Simulation summary

When the tantalum hafnium manganese antimonide Ta$_3$HfMn$_2$Sb$_2$ [Pm, #6] is calculated with PBEsol (remark: doubtful: it includes the strain energy of another functional's geometry), the ΔE$_{mix}$ vs. Pmm2 Ta$_3$Mn$_3$Sb$_2$ and Pmm2 Ta$_3$Hf$_3$Sb$_2$ is -52.37 meV per atom.